First-principles data

Within LDA on r2SCAN+rVV10 geometries, a free-standing (101) film of 6 cation layers cut from tetragonal (P42/nmc) HfO2 (indexed on a 3.6 × 3.6 × 5.2 Å cell, bare, doped with 1 Ba for Hf and 1 O vacancy per 45 Å² cell, dopants in the outermost cation layer) (remark: not checked against measurements; the doped film is only metastable) is found to have a solution energy (taking up rock-salt BaO and giving off monoclinic HfO2) of -2.121 eV per Ba and a ΔE_vac(doped) − ΔE_vac(undoped) with ΔE_vac taken as dopant-side face minus far face of -1.27 eV.